DFT results

At the LDA level, N,F-codoped monoclinic Hf0.5Zr0.5O2 (P21/c) with N on 3.12% and F on 3.12% of anion sites (unstressed, disorder represented by a single Hf16Zr16O60N2F2 quasirandom cell) (remark: not checked against measurements) shows a shortest edge of the pseudocubic cell of 5.085 Å, a middle edge of the pseudocubic cell of 5.154 Å and a longest edge of the pseudocubic cell of 5.246 Å. According to r²SCAN, antipolar orthorhombic (Pbca) HfO2 with Sr on 6.25% of the cation sites and Ta on 12.5% of the cation sites (stress-free, one quasi-random Hf26Ta4Sr2O64 cell) (remark: not checked against measurements) has a shortest edge of the pseudocubic cell of 5.025 Å, a middle edge of the pseudocubic cell of 5.084 Å and a longest edge of the pseudocubic cell of 5.246 Å. At the GGA-PBEsol level, polar Pca2₁ ZrO2 containing Ga on 6.25% of cation sites together with compensating O-site vacancies on 1.56% of O sites (in-plane cell vectors of the polar phase's (111) plane scaled by -1% biaxial strain, own orientation of lowest energy, one special quasi-random Zr30Ga2O63 cell) (remark: not checked against measurements; the best-oriented polar phase is strongly distorted) shows a shortest edge of the pseudocubic cell of 5.034 Å, a middle edge of the pseudocubic cell of 5.060 Å and a longest edge of the pseudocubic cell of 5.238 Å. At the GGA-PBEsol level, polar Pca2₁ HfO2 containing Y on 6.25% of cation sites together with compensating O-site vacancies on 1.56% of O sites (in-plane cell vectors of the polar phase's (001) plane scaled by -2% biaxial strain, own orientation of lowest energy, one special quasi-random Hf30Y2O63 cell) (remark: not checked against measurements) shows a shortest edge of the pseudocubic cell of 4.932 Å, a middle edge of the pseudocubic cell of 5.136 Å and a longest edge of the pseudocubic cell of 5.263 Å. At the LDA level, antipolar orthorhombic (Pbca) Hf0.25Zr0.75O2 with Ga on 6.25% of the cation sites and compensating vacancies on 1.56% of the O sites (stress-free, one quasi-random Zr23Hf7Ga2O63 cell) (remark: not checked against measurements) shows a shortest edge of the pseudocubic cell of 4.970 Å, a middle edge of the pseudocubic cell of 5.024 Å and a longest edge of the pseudocubic cell of 5.181 Å. According to HSE06, monoclinic (P21/c) ZrO2 with N on 1.56% of the anion sites and Cl on 1.56% of the anion sites (stress-free, Zr32O62NCl cell) (remark: not checked against measurements) has a shortest edge of the pseudocubic cell of 5.163 Å, a middle edge of the pseudocubic cell of 5.229 Å and a longest edge of the pseudocubic cell of 5.311 Å. At the GGA-PBEsol level, antipolar orthorhombic (Pbca) Hf0.25Zr0.75O2 doped with 12.5 cat.% La, charge-compensated by oxygen vacancies on 3.12% of the O sites (unstressed, disorder represented by a single Zr21Hf7La4O62 quasirandom cell) (remark: not checked against measurements) shows a shortest edge of the pseudocubic cell of 5.081 Å, a middle edge of the pseudocubic cell of 5.157 Å and a longest edge of the pseudocubic cell of 5.285 Å. At the r2SCAN+rVV10 level, polar Pca2₁ HfO2 containing Sc on 6.25% of cation sites together with compensating O-site vacancies on 1.56% of O sites (in-plane cell vectors of the polar phase's (111) plane scaled by +3% biaxial strain, own orientation of lowest energy, one special quasi-random Hf30Sc2O63 cell) (remark: not checked against measurements) shows a shortest edge of the pseudocubic cell of 5.080 Å, a middle edge of the pseudocubic cell of 5.105 Å and a longest edge of the pseudocubic cell of 5.293 Å. At the r²SCAN level, yttrium and tungsten co-doped HfO2, antipolar orthorhombic phase (Pbca), at 6.25% and 3.12% of cation sites, respectively (unstressed, disorder represented by a single Hf29Y2WO64 quasirandom cell) (remark: not checked against measurements) shows a shortest edge of the pseudocubic cell of 5.022 Å, a middle edge of the pseudocubic cell of 5.077 Å and a longest edge of the pseudocubic cell of 5.239 Å. At the LDA level, polar Pca2₁ HfO2 containing Gd on 6.25% of cation sites together with compensating O-site vacancies on 1.56% of O sites (in-plane cell vectors of the polar phase's (001) plane scaled by -1% biaxial strain, own orientation of lowest energy, one special quasi-random Hf30Gd2O63 cell) (remark: not checked against measurements) shows a shortest edge of the pseudocubic cell of 4.946 Å, a middle edge of the pseudocubic cell of 5.065 Å and a longest edge of the pseudocubic cell of 5.147 Å. At the r²SCAN level, antipolar orthorhombic (Pbca) Hf0.5Zr0.5O2 with Ga on 12.5% of the cation sites and compensating vacancies on 3.12% of the O sites (clamped to the polar phase's (001) plane at 0% biaxial strain, in its own lowest orientation, one quasi-random Hf14Zr14Ga4O62 cell) (remark: not checked against measurements) shows a shortest edge of the pseudocubic cell of 5.027 Å, a middle edge of the pseudocubic cell of 5.037 Å and a longest edge of the pseudocubic cell of 5.272 Å. According to LDA, antipolar orthorhombic (Pbca) ZrO2 doped with 12.5 cat.% Sc, charge-compensated by oxygen vacancies on 3.12% of the O sites (in-plane cell vectors of the polar phase's (001) plane scaled by -2% biaxial strain, own orientation of lowest energy, one special quasi-random Zr28Sc4O62 cell) (remark: not checked against measurements) has a shortest edge of the pseudocubic cell of 4.924 Å, a middle edge of the pseudocubic cell of 5.045 Å and a longest edge of the pseudocubic cell of 5.199 Å. At the r²SCAN level, (Sr, Ta)-codoped t-HfO2 (P42/nmc) with dopants on 3.12% and 6.25% of cation sites, respectively (unstressed, disorder represented by a single Hf29Ta2SrO64 quasirandom cell) (remark: not checked against measurements; the tetragonal cell is distorted, and is tetragonal only on average) shows a shortest edge of the pseudocubic cell of 5.097 Å, a middle edge of the pseudocubic cell of 5.099 Å and a longest edge of the pseudocubic cell of 5.160 Å. According to GGA-PBEsol, Pca2₁ ZrO2:N (3.12% anion-site substitution, 1.56% of O sites vacant for charge compensation) (constrained to polar-phase (111) (ε_biaxial = 0%), own most stable orientation, Zr32O61N2 per cell) (remark: not checked against measurements) has a shortest edge of the pseudocubic cell of 5.062 Å, a middle edge of the pseudocubic cell of 5.084 Å and a longest edge of the pseudocubic cell of 5.251 Å. According to GGA-PBEsol, P42/nmc HfO2 with S replacing 3.12% of the anions (fully relaxed Hf32O62S2 supercell) (remark: not checked against measurements; the tetragonal cell is distorted, and is tetragonal only on average) has a shortest edge of the pseudocubic cell of 5.104 Å, a middle edge of the pseudocubic cell of 5.112 Å and a longest edge of the pseudocubic cell of 5.195 Å. According to LDA, scandium and tungsten co-doped ZrO2, antipolar orthorhombic phase (Pbca), at 12.5% and 6.25% of cation sites, respectively (unstressed, disorder represented by a single Zr26Sc4W2O64 quasirandom cell) (remark: not checked against measurements) has a shortest edge of the pseudocubic cell of 4.965 Å, a middle edge of the pseudocubic cell of 5.013 Å and a longest edge of the pseudocubic cell of 5.188 Å. At the GGA-PBEsol level, antipolar orthorhombic (Pbca) Hf0.25Zr0.75O2 doped with 3.12 cat.% Ca, charge-compensated by oxygen vacancies on 1.56% of the O sites (unstressed, disorder represented by a single Zr24Hf7CaO63 quasirandom cell) (remark: not checked against measurements) shows a shortest edge of the pseudocubic cell of 5.019 Å, a middle edge of the pseudocubic cell of 5.087 Å and a longest edge of the pseudocubic cell of 5.246 Å. According to GGA-PBEsol, ZrO2 (monoclinic, P21/c) with an Se anion-site fraction of 3.12% (fully relaxed Zr32O62Se2 supercell) (remark: not checked against measurements) has a shortest edge of the pseudocubic cell of 5.152 Å, a middle edge of the pseudocubic cell of 5.252 Å and a longest edge of the pseudocubic cell of 5.284 Å. At the HSE06 level, monoclinic (P21/c) HfO2 with Gd on 12.5% of the cation sites and F on 6.25% of the anion sites (stress-free, one quasi-random Hf28Gd4O60F4 cell) (remark: not checked against measurements) shows a shortest edge of the pseudocubic cell of 5.201 Å, a middle edge of the pseudocubic cell of 5.209 Å and a longest edge of the pseudocubic cell of 5.358 Å. At the HSE06 level, lanthanum-doped tetragonal HfO2 (P42/nmc) with a dopant cation fraction of 12.5%, compensating oxygen vacancies at a site fraction of 3.12% and the dopants filling neighboring cation planes one by one along the polar phase's c direction (fully relaxed Hf28La4O62 supercell) (remark: not checked against measurements; the tetragonal cell is distorted, and is tetragonal only on average) shows a shortest edge of the pseudocubic cell of 5.133 Å, a middle edge of the pseudocubic cell of 5.181 Å and a longest edge of the pseudocubic cell of 5.201 Å. At the r2SCAN+rVV10 level, non-polar orthorhombic (Pbcn) HfO2 with Sc on 6.25% of the cation sites and H on 3.12% of the anion sites (stress-free, one quasi-random Hf30Sc2O62H2 cell) (remark: not checked against measurements) shows a shortest edge of the pseudocubic cell of 4.902 Å, a middle edge of the pseudocubic cell of 5.203 Å and a longest edge of the pseudocubic cell of 5.703 Å. At the GGA-PBEsol level, polar Pca2₁ HfO2 containing Y on 12.5% of cation sites together with compensating O-site vacancies on 3.12% of O sites (in-plane cell vectors of the polar phase's (111) plane scaled by +2% biaxial strain, own orientation of lowest energy, one special quasi-random Hf28Y4O62 cell) (remark: not checked against measurements) shows a shortest edge of the pseudocubic cell of 5.102 Å, a middle edge of the pseudocubic cell of 5.130 Å and a longest edge of the pseudocubic cell of 5.266 Å. According to r²SCAN, polar orthorhombic (Pca21) ZrO2 with La on 6.25% of the cation sites and compensating vacancies on 1.56% of the O sites (clamped to the polar phase's (001) plane at +2% biaxial strain, in its own lowest orientation, one quasi-random Zr30La2O63 cell) (remark: not checked against measurements) has a shortest edge of the pseudocubic cell of 5.047 Å, a middle edge of the pseudocubic cell of 5.201 Å and a longest edge of the pseudocubic cell of 5.423 Å. According to LDA, polar orthorhombic (Pca21) ZrO2 with Nd on 6.25% of the cation sites and compensating vacancies on 1.56% of the O sites (clamped to the polar phase's (111) plane at -2% biaxial strain, in its own lowest orientation, one quasi-random Zr30Nd2O63 cell) (remark: not checked against measurements) has a shortest edge of the pseudocubic cell of 5.029 Å, a middle edge of the pseudocubic cell of 5.057 Å and a longest edge of the pseudocubic cell of 5.183 Å. At the LDA level, antipolar orthorhombic (Pbca) Hf0.5Zr0.5O2 doped with 6.25 cat.% Er, charge-compensated by oxygen vacancies on 1.56% of the O sites (in-plane cell vectors of the polar phase's (001) plane scaled by -2% biaxial strain, own orientation of lowest energy, one special quasi-random Hf15Zr15Er2O63 cell) (remark: not checked against measurements) shows a shortest edge of the pseudocubic cell of 4.911 Å, a middle edge of the pseudocubic cell of 5.102 Å and a longest edge of the pseudocubic cell of 5.214 Å. At the r2SCAN+rVV10 level, orthorhombic Pbcn (No. 60) HfO2 with Ca on 3.12% of the cation sublattice, compensating vacancies on 1.56% of the O sublattice and uncompensated vacancies on another 3.12% of the O sublattice (unstressed, disorder represented by a single Hf31CaO61 quasirandom cell) (remark: not checked against measurements) shows a shortest edge of the pseudocubic cell of 4.926 Å, a middle edge of the pseudocubic cell of 5.190 Å and a longest edge of the pseudocubic cell of 5.659 Å. At the r2SCAN+rVV10 level, polar Pca2₁ Hf0.5Zr0.5O2 containing Be on 3.12% of cation sites together with compensating O-site vacancies on 1.56% of O sites (in-plane cell vectors of the polar phase's (111) plane scaled by -2% biaxial strain, own orientation of lowest energy, one special quasi-random Zr16Hf15BeO63 cell) (remark: not checked against measurements) shows a shortest edge of the pseudocubic cell of 5.002 Å, a middle edge of the pseudocubic cell of 5.040 Å and a longest edge of the pseudocubic cell of 5.209 Å. At the r2SCAN+rVV10 level, antipolar orthorhombic (Pbca) HfO2 with Sn on 6.25% of the cation sites (clamped to the polar phase's (111) plane at +2% biaxial strain, in its own lowest orientation, one quasi-random Hf30Sn2O64 cell) (remark: not checked against measurements) shows a shortest edge of the pseudocubic cell of 5.045 Å, a middle edge of the pseudocubic cell of 5.087 Å and a longest edge of the pseudocubic cell of 5.265 Å. At the GGA-PBEsol level, antipolar orthorhombic (Pbca) Hf0.5Zr0.5O2 with Sr on 3.12% of the cation sites and compensating vacancies on 1.56% of the O sites (clamped to the polar phase's (001) plane at -1% biaxial strain, in its own lowest orientation, one quasi-random Zr16Hf15SrO63 cell) (remark: not checked against measurements) shows a shortest edge of the pseudocubic cell of 4.990 Å, a middle edge of the pseudocubic cell of 5.111 Å and a longest edge of the pseudocubic cell of 5.200 Å. At the r2SCAN+rVV10 level, silicon and cerium co-doped HfO2, antipolar orthorhombic phase (Pbca), at 6.25% and 6.25% of cation sites, respectively (unstressed, disorder represented by a single Hf28Si2Ce2O64 quasirandom cell) (remark: not checked against measurements) shows a shortest edge of the pseudocubic cell of 5.011 Å, a middle edge of the pseudocubic cell of 5.074 Å and a longest edge of the pseudocubic cell of 5.220 Å. According to LDA, germanium and titanium co-doped Hf0.5Zr0.5O2, antipolar orthorhombic phase (Pbca), at 3.12% and 3.12% of cation sites, respectively (unstressed, disorder represented by a single Hf15Zr15GeTiO64 quasirandom cell) (remark: not checked against measurements) has a shortest edge of the pseudocubic cell of 4.954 Å, a middle edge of the pseudocubic cell of 5.002 Å and a longest edge of the pseudocubic cell of 5.170 Å. At the GGA-PBEsol level, non-polar orthorhombic (Pbcn) HfO2 with Ce on 6.25% of the cation sites (clamped to the polar phase's (001) plane at +1% biaxial strain, in its own lowest orientation, one quasi-random Hf30Ce2O64 cell) (remark: not checked against measurements) shows a shortest edge of the pseudocubic cell of 5.096 Å, a middle edge of the pseudocubic cell of 5.300 Å and a longest edge of the pseudocubic cell of 5.574 Å.